Task: estimate the r2SCAN result for tetragonal Ta5Ge3 (#140).
Answer: mean atomic volume 16.5 Å^3/atom

Q: What does r2SCAN give for hexagonal Ni3Pt3GeSi2 (#189)?
A: The mean atomic volume is 12.9 Å^3/atom.

Task: estimate the r2SCAN result for hexagonal Y2Th3Sn3 (#193).
Answer: mean atomic volume 29.9 Å^3/atom

Q: What does r2SCAN give for rhombohedral ordered In0.5Al0.5BO3 (#148)?
A: The mean atomic volume is 9.1 Å^3/atom.

Task: estimate the r2SCAN result for tetragonal HfZrAs (#139).
Answer: mean atomic volume 19.5 Å^3/atom

Task: estimate the r2SCAN+rVV10 result for hexagonal TaMo4ReS12 (#174).
Answer: mean atomic volume 18.2 Å^3/atom

Task: estimate the r2SCAN result for OsPt3 (R-3m).
Answer: mean atomic volume 14.9 Å^3/atom

Q: What does r2SCAN give for cubic Na3CaCuMo3O12 (#206)?
A: The mean atomic volume is 13.8 Å^3/atom.